First-principles data

Al2BAs3 (I-4m2); GW (G0W0 from PBE); calculated smallest direct gap 1.556 eV